Zr5Mo (space group P4/mmm) by r²SCAN+rVV10 → density of states within about 0.4 eV of the Fermi level 1.409 states/eV per atom
PdRh2Se4 (space group Fd-3m) by WC → density of states within about 0.4 eV of the Fermi level 0.528 states/eV per atom
NbMo3S3Se5 (space group Cm), Br replacing Se (site 3 of 5), 1-in-10 replacement by mBEEF (remark: doubtful: it includes the strain energy of another functional's geometry) → substitution energy 1.0 eV
ZrScTi2Ni8Al4 (space group I4/mmm) by PET-OMat-S (machine-learned potential) → formation energy -0.6 eV/atom